First-principles data

We ran B2GP-PLYP-D3(BJ)//ωB97X-D3(BJ) on the gas-phase dissociative electron attachment e⁻ + Rh(allyl)(CO)2 → Rh(CO)2⁻ + allyl (remark: not checked against measurements) and found that its thermodynamic threshold energy at 0 K is 0.98 eV. When the reaction HBpin → B(pin)* + H* (HBpin = pinacolborane) on bare Cu(111) surface (0.88 nm² periodic slab model) is calculated with RPBE//r2SCAN+rVV10 (remark: not checked against measurements), the energy of the adsorbed products relative to the separated reactants is 0.74 eV. We ran HSE06 on r2SCAN geometries on an In atom (bonded to 5 O at 2.08 to 2.26 Å) in amorphous In-Ga-Zn oxide (In:Ga:Zn = 1:3:2) (defect-free, quenched sample 1) (remark: such values missed their lab check, which had only other elements; a learned potential made the glass) and found that its ¹¹⁵In nuclear quadrupole coupling constant (C_Q) is -296 MHz. We ran r2SCAN on HSE06 geometries on Sn on Ga's site next to a vacancy of Ga in wurtzite GaN (P63mc) (charge -1, spin 1/2, about C1 symmetry, nucleus: Ga with 4 N at 1.92 to 1.96 Å, 1.92 Å from the atom with the most spin, the lower in isotropic coupling's size of 2 such) and found that its ⁶⁹Ga nuclear quadrupole coupling eQV_zz/h is 13.4 MHz and its ∫(ρ↑ − ρ↓) dV over the atom's Voronoi cell is -0.006 electrons. We ran DFT (PBEsol) on the band of the bend of OH bonded to Si (mixed with the Si-O stretch of OH bonded to Si; motion of the slab's own bonds; the 4th highest in wavenumber of 4 such; one mode per cell) at the reacting site before the step O-H* + Hf(NEtMe)4 → O-Hf(NEtMe)3* + HNEtMe on amorphous SiO2 with 4.1 OH per nm² (1.5 nm² cell) (remark: not checked against measurements; one small patch, and a learned potential made the glass; less sure, as it couples to atoms that were held; rough, from few k-points) and found that its I_IR per cell (in-plane, x + y) is 360 km/mol. We ran r2SCAN-D4//ωB97X-D3(BJ) on the O-loss channel forming MoHCl⁻ in DEA to gaseous Mo(O)HCl (remark: not checked against measurements) and found that its thermodynamic threshold energy at 0 K is 4.97 eV. When MoCl5 adsorbed on a full inhibitor layer of hexafluoroacetylacetone (enol) (bound by Hhfac → C5HO2F6* + ½ H2; 2.8 per nm²), less one molecule per cell, on clean (100)-oriented TiN surface (1.78 nm² periodic slab model) is calculated with optB88-vdW//r2SCAN+rVV10 (remark: not checked against measurements; its electronic state is in doubt), the non-dissociative adsorption energy (negative if bound) is -4.17 eV. We ran rev-vdW-DF2 on an ordered monolayer of the thiol C18H38S (R-SH → RS* + ½ H2, R = octadecyl) on pristine Mo(110) (remark: not checked against measurements; a small difference, which magnifies errors) and found that its differential reaction energy per molecule from 3.58 to 4.09 molecules/nm² (negative = favorable) is -3.5 eV and its differential reaction energy per molecule from 4.09 to 4.77 molecules/nm² (negative = favorable) is -3.7 eV. When the isolated neutral Br–Y diatomic system (lowest state found, referenced to the free atoms) is calculated with scalar-relativistic CCSD(T) (remark: not checked against measurements; less sure, as one determinant describes the pair poorly), the interatomic potential energy U(r) at r = 1.2 Å is 83.90 eV. When the isolated neutral H–Fe diatomic system (lowest state found, referenced to the free atoms) is calculated with scalar-relativistic Hartree-Fock (remark: not checked against measurements), the interatomic potential energy U(r) at r = 0.05 Å is 5226.7 eV, the interatomic potential energy U(r) at r = 0.07 Å is 3311.8 eV, the interatomic potential energy U(r) at r = 0.1 Å is 1964.1 eV, the interatomic potential energy U(r) at r = 0.125 Å is 1388.6 eV, the interatomic potential energy U(r) at r = 0.15 Å is 1031.7 eV and the interatomic potential energy U(r) at r = 0.2 Å is 621.5 eV. We ran DFT (r2SCAN) on an In atom (bonded to 5 O; 3.22 Å from the defect) at an O vacancy holding two H (charge 0; as two H on metals; the missing O was bonded to 4 In; nearest metals In at 2.3 Å, In at 2.6 Å, In at 2.6 Å, In at 2.8 Å and Zn at 3.0 Å) in amorphous In-Zn oxide (In:Zn = 1:2) (remark: not checked against measurements; a learned potential made the glass; with the core hole its sign may differ) and found that its initial-state In 1s binding energy relative to the average for indium in the defect-free film is 0.60 eV and its initial-state In 1s core-level binding energy shift relative to the same atom in the defect-free structure is 0.05 eV. When the reaction Si-H + H2O → Si-OH + H2 of one molecule with one Si-H bond in silicon (amorphous, hydrogenated, 10 at.% H, cell formula H₁₂Si₁₀₈) (at one 1.49 Å bond picked as typical, with the attacked Si bonded to H at 1.49, H at 1.49, Si at 2.34 and Si at 2.36 Å, and the leaving H to 1 Si) is calculated with transition-state theory on r2SCAN+rVV10 (remark: not checked against measurements; a learned potential made the glass; some cells of the glass have a lower form; may be several orders of magnitude too high; no tunnelling or back reaction), the log₁₀ k_eff (effective rate per bond in s⁻¹, equilibrium with 1 bar gas, 25 °C) is -18.4. When the inclusion of four hexagonally stacked layers on (111) in InSb (F-43m) (both faces together) is calculated with PBEsol on r2SCAN geometries, the change in electron potential energy across the fault in the direction of the cation face is -0.010 eV. We ran HSE06 on r2SCAN geometries on slip by 1/3[-12-10] on (10-10) in BN (P6₃mc) (glide between the more closely spaced pair of atomic layers, 0.73 Å apart) (remark: not checked against measurements) and found that its γ_usf, relaxed parallel as well as perpendicular to the slip plane is 3386 mJ/m². When the gas-phase dissociation Y(EtCp) → Y + EtCp is calculated with PBE0-D3(BJ)//ωB97X-D3(BJ) (remark: not checked against measurements; a ground state's spin is unsure; an atom's spin-orbit lowering may be too small), the bond dissociation energy at 0 K is 3.90 eV. We ran r2SCAN+rVV10//rev-vdW-DF2 on Hacac adsorbed on Ru/Si-terminated CsCl-type RuSi(110) (Hacac: acetylacetone (enol)) (remark: the same calculation in rev-vdW-DF2 missed its lab check) and found that its adsorption energy E_ads (negative = bound) is -0.94 eV and its formation energy (gas-phase references: CH₄, H₂O, H₂) is 5.08 eV. When the reaction MoO2Cl2 → MoO2Cl* + Cl* at a full inhibitor layer of butanethiol (bound by BuSH + OH* → C4H9S* + H2O; 3.3 per nm²), less one molecule per cell, on a-HfO₂ with a surface OH coverage of 6.7 per nm² (1.19 nm² periodic slab, gas held at 10 Pa) is calculated with transition-state theory on r2SCAN+rVV10 (remark: not checked against measurements; from a constrained structure, not a true saddle; one patch of a glass that a learned potential made; with estimated vibrations), the log10(ν / s⁻¹) of the reaction out of the adsorbed state at 400 °C is 13.5 and the log10 of the first-order rate constant for reaction of the adsorbed species, in s⁻¹, at 400 °C is 11.7. When a Cl atom (in Cl3OW; bonded to W) of reacted WOCl4 (split into Cl3OW (on Ir) and Cl (on Ir)) on pristine Ir(111) (at a coverage of 0.98/nm²) is calculated with PBEsol ΔSCF on r2SCAN+rVV10 geometries (remark: its lab check passed, but had no case like this; other products may be lower; a charge-transfer final state, so the main line may lie higher), the Cl 2p3/2 binding energy (referenced to the Fermi level, calibrated to one measured line) is 198.48 eV. When dissociative electron ionisation of an isolated ClF₄ molecule into ClF₃⁺, atomic fluorine and 2 outgoing electrons is calculated with CCSD(T)//ωB97X-D3(BJ) (remark: not checked against measurements), the thermodynamic threshold energy at 0 K is 12.93 eV. We ran hybrid DFT (HSE06) on a-In-Ga-Zn-O (In:Ga:Zn = 3:1:1) containing an H_i defect (remark: a learned potential made the glass; probably too shallow; leaves out levels buried in the valence band) and found that its standard deviation among sites of the filled Kohn-Sham level of hydrogen, charge state -1 is 0.18 eV. When a surface Al atom (bonded to 3 O, and to Cl of the adsorbate; 0.2 Å above the adsorbate-free surface's top heavy atom) beside intact adsorbed Cl2 on clean α-Al₂O₃(0001) surface (at a coverage of 0.73/nm²) is calculated with PBEsol ΔSCF on r2SCAN+rVV10 geometries (remark: its lab check passed, but had no case like this; at best metastable, as a reacted form is lower), the Al 2p3/2 core-level shift with respect to the substrate line is 0.29 eV. We ran rev-vdW-DF2 on adsorbed Ta(NH)Cl₄ on ε-TaN(101̄1) (N termination) (remark: this method missed its lab check; a bond is so stretched that an adsorbate may be little more than its pieces; some starts fell apart, so it may be short-lived) and found that its formation energy ΔE_f with respect to solid tantalum and gaseous HCl, NH₃ and H₂ is -8.41 eV. We ran PBEsol + Boltzmann transport with a constant mean free path on AuCaCd (Pnma) (relaxed using the r2SCAN functional, b the shortest axis and c the longest) (remark: not checked against measurements) and found that its [ρ(B) − ρ(0)]/ρ(0) (orbital, B ⊥ J, mean of three axes, Bλ = 100 T nm) is 3.2 %, its [ρ(B) − ρ(0)]/ρ(0) (orbital, B ⊥ J, mean of three axes, Bλ = 1000 T nm) is 59 %, its longitudinal Lorentz-force magnetoresistance Δρ/ρ_0 (three-axis mean, B × mean free path = 100 T nm) is 1.4 % and its longitudinal Lorentz-force magnetoresistance Δρ/ρ_0 (three-axis mean, B × mean free path = 1000 T nm) is 21 %. When an O atom (bonded to 1 Ga and 3 Zn; 3.72 Å from the defect) at interstitial H (charge -1; as a hydroxyl; nearest metals Zn at 2.6 Å, Ga at 2.7 Å, In at 2.7 Å, Zn at 2.8 Å and Ga at 2.8 Å) in amorphous InGaZnO4 is calculated with DFT (r2SCAN) (remark: not checked against measurements; a learned potential made the glass; metals trap two of the electrons, and in HSE06 such forms are almost never as stable as charge +1; without the cell's charged background, about 0.2 eV higher per unit of positive charge; with the core hole its sign may differ), the initial-state O 1s binding energy relative to the average for oxygen in the defect-free film is 0.42 eV and the initial-state O 1s core-level binding energy shift relative to the same atom in the defect-free structure is 0.23 eV.